{"compound": "(101) face of α-cristobalite (SiO2) bearing 4.9 single silanols (≡Si–OH) per square nanometre", "system": "reaction O-SiH2(NHtBu)* + NH2 → O-SiH(NHtBu)* + NH3 (hydrogen abstraction by a radical; following O-H* + SiH2(NHtBu)2 → O-SiH2(NHtBu)* + tBuNH2; the grafted Si is bonded to one O of the surface), 1.63 nm² cell", "method": "HSE06-D3(BJ)//r2SCAN+rVV10 with a CCSD(T) cluster correction", "remark": "not checked against measurements; depends by tenths of an eV on whether the radical is hydrogen-bonded; depends on whether the radical takes a hydrogen bond", "activation barrier (from the adsorbed state) [eV]": 0.63, "transition-state energy (relative to the separated reactants) [eV]": 0.15, "reverse barrier (from the adsorbed products) [eV]": 1.45, "overall barrier (largest rise from any state to a later one, desorption included) [eV]": 0.63}
{"compound": "H-terminated Ge(100)-(2×1) (one H per dimer atom)", "system": "etch step Br2(g) → Br (held as an anion, near the surface but with no covalent bond to it) + Br (on a further Ge and a further Ge), with the surface's Ge-Ge parted (the first reaction of Br2 near the Ge-Ge back bond of (*Ge)2GeBr2; once the site has reacted with 1 HBr), 1.28 nm² cell", "method": "rev-vdW-DF2//r2SCAN+rVV10", "remark": "r2SCAN+rVV10 missed its lab check on barriers; another bond may react more easily", "activation barrier (from the adsorbed state) [eV]": 0.26, "transition-state energy (relative to the separated reactants) [eV]": -0.27, "reverse barrier [eV]": 0.51, "overall barrier (largest rise from any state to a later one) [eV]": 0.26}